[HSE06] carbon on the hafnium site near the interface of a-HfO2 on a-SiO2, 0.1 Å into the amorphous SiO2 from interface 2, at a site bonded to 7 O (remark: one site in one model; a metastable level; includes a wider rearrangement of the stack; not converged with the cell's size; this method missed its lab check): -3/-4 CTL referenced to the VBM of amorphous SiO2 = 4.68 eV, trap level (-3/-4) below EC of a-SiO2 = 2.80 eV
[HSE06] interstitial C near the interface of SiO2 on 4H-SiC(11-20), 0.7 Å into the amorphous SiO2 from interface 2, bonded to 1 C + 1 O at charge +2, bonded to 1 O + 2 Si at charge -2 (remark: one site in one model; a metastable level; includes a wider rearrangement of the stack; this method missed its lab check): +1/0 CTL referenced to the VBM of amorphous SiO2 = 2.46 eV, trap level (+1/0) below EC of a-SiO2 = 5.01 eV
[HSE06] an N vacancy near the interface of SiO2 on the polar faces of Al0.25Ga0.75N, 5.9 Å into the Al0.25Ga0.75N from interface 2, the N face, (000-1), of Al0.25Ga0.75N against SiO2, at a site bonded to 2 Al + 2 Ga (remark: one site in one model; this method missed its lab check): 0/-1 CTL referenced to the VBM of amorphous SiO2 = 4.40 eV, trap level (0/-1) below EC of a-SiO2 = 3.07 eV
[HSE06] O interstitial near the amorphous Hf0.5Zr0.5O2/amorphous SiO2 interface, 4.0 Å into the amorphous Hf0.5Zr0.5O2 from interface 1, bonded to 3 Hf + 1 O at charge +2, bonded to 1 Hf + 1 Si at charge -2 (remark: one site in one model; a metastable level; the glass itself may hold the carrier; includes a wider rearrangement of the stack; the defect moves or rebonds away from this site; not converged with the cell's size; this method missed its lab check): +1/0 CTL referenced to the VBM of amorphous SiO2 = 0.80 eV, trap level (+1/0) below EC of a-SiO2 = 6.68 eV